Calculated properties

transition-state theory on RPBE with r2SCAN+rVV10's prefactor run on Cu/Cu(111), single adatom at an A-type step with alternating Cu and Sb edge atoms (remark: the same calculation in r2SCAN+rVV10 missed its lab check on barriers; the adatom is metastable, as it's lower once it enters or rearranges the surface; the added element's arrangement is assumed; the prefactor is assumed, and may be tenfold off) finished: single-path rate of adatom descent at the step via atomic exchange at 25 °C = 180000 s⁻¹, single-path rate of adatom descent at the step via atomic exchange at 100 °C = 4.8e+06 s⁻¹, single-path rate of adatom descent at the step via atomic exchange at 250 °C = 2e+08 s⁻¹, single-path rate of adatom descent at the step via atomic exchange at 400 °C = 1.5e+09 s⁻¹